Task: estimate the r2SCAN+rVV10 result for a freestanding (011)-oriented Hf$_{0.5}$Zr$_{0.5}$O$_2$ thin film 8 cation layers thick, cut from the ferroelectric orthorhombic Pca2_1 phase (polar axis: c, ordering: alternate Hf and Zr planes, adsorbate loading per face: 3 H$_2$O per 37 Å²) (remark: not checked against measurements).
Answer: interlayer spacing between cation layers 1 and 2 (numbered from the positively polarized surface) 1.635 Å, interlayer spacing between cation layers 2 and 3 (numbered from the positively polarized surface) 1.852 Å, interlayer spacing between cation layers 3 and 4 (numbered from the positively polarized surface) 1.785 Å, interlayer spacing between cation layers 4 and 5 (numbered from the positively polarized surface) 1.820 Å, interlayer spacing between cation layers 5 and 6 (numbered from the positively polarized surface) 1.779 Å and interlayer spacing between cation layers 6 and 7 (numbered from the positively polarized surface) 1.775 Å

Q: What does r2SCAN+rVV10 give for a free-standing (010) film of 6 cation layers cut from monoclinic (P21/c) ZrO2 (with 3 H2O taken up on each face per 27 Å² cell) (remark: not checked against measurements)?
A: The d_1,2 (cation layers numbered from the surface, mean of both surfaces) is 2.623 Å, the d_2,3 (cation layers numbered from the surface, mean of both surfaces) is 2.619 Å and the d_3,4 (cation layers numbered from the surface, mean of both surfaces) is 2.617 Å.

Q: What does r2SCAN+rVV10 give for a freestanding (110)-oriented HfO$_2$ thin film 8 cation layers thick, cut from the ferroelectric orthorhombic Pca2_1 phase (2 × 1 surface unit cell, both faces bare, polar direction [001]) (remark: not checked against measurements)?
A: The d_1,2 (cation layers numbered from the surface, mean of both surfaces) is 1.296 Å, the d_2,3 (cation layers numbered from the surface, mean of both surfaces) is 2.208 Å, the d_3,4 (cation layers numbered from the surface, mean of both surfaces) is 1.483 Å and the d_4,5 (cation layers numbered from the surface, mean of both surfaces) is 2.116 Å.